Calculated properties

According to r²SCAN, substitutional Si at the C site near the interface between SiO2 and the polar faces of 4H-SiC (3.0 Å into the 4H-SiC from interface 2, the C face, (000-1), of 4H-SiC against SiO2, at a site bonded to 4 Si) (remark: one site in one model; shallow levels aren't counted) has a stable charge with the Fermi level at the VBM of 4H-SiC of 1 e and a stable charge with the Fermi level at the CBM of 4H-SiC of 0.00 e.